Computed values

crystal & system & theory & remark & result \\
\hline
the aqueous cleavage of the Si-Si bond of SiHF-Si on an edge of a ten-atom cage cut from silicon and capped with H, as on a (100) face (a cluster model of silicon) by F⁻ with NH4⁺ & 3 further explicit waters, etchant at 1 mol/L, its parts already together, associative path & r²SCAN-D4/SMD//B3LYP-D4 & this method missed its lab check; no saddle was found, so a constrained structure stands in for it; in ωB97M-V/SMD it lies below a neighboring minimum, so is no barrier from that side & ΔG(TS2, Si–Si cleavage) vs. separated reactants at 25 °C 53.5 kJ/mol \\
neutral Ge–O bond hydrolysis in Ge(OH)$_{3}$–OGe(OH)$_{3}$ (GeO$_{2}$ cluster model) in water & 2 further explicit waters, in pure water, associative path & PBE0-D3(BJ)/SMD//B3LYP-D4 & this method missed its lab check; in ωB97M-V/SMD it lies below a neighboring minimum, so is no barrier from that side & ΔG‡ of TS2 (2 H transfers) measured from the separated reactants at 25 °C 48.8 kJ/mol; relative Gibbs energy of transition state 3 (Ge-O cleavage and 2 H transfers, separated reactants = 0, 25 °C) 53.5 kJ/mol \\
aqueous-phase reaction of HF$_{2}$⁻ with SiH$_{2}$(SiH$_{3}$)-SiH$_{3}$ (Si cluster model) that breaks the Si-Si bond & 6 further explicit waters, etchant at 1 mol/L, associative path & r²SCAN-D4/SMD//B3LYP-D4 & this method missed its lab check; no saddle was found, so a constrained structure stands in for it & ΔG(TS2) vs. separated reactants (Si-Si breaks, H transfer, 25 °C) 117.3 kJ/mol; ΔG‡ of TS3 for Si–F formation with H transfer at 25 °C, measured from the separated reactants 119.6 kJ/mol \\
aqueous cleavage of the Si-Sb bond of SiH2(OH)-SbH2 (a cluster model of antimony-doped silicon) by acid hydrolysis with H3O⁺ & 3 further explicit waters, etchant at 1 mol/L, associative path & LC-ωPBE-D3(BJ)/SMD//B3LYP-D4 & this method missed its lab check; no saddle was found, so a constrained structure stands in for it; probably too high, as the hydronium must stay beside the bond & ΔG(separated reactants → transition state 2) for forming the Si–O bond at 25 °C 86.8 kJ/mol \\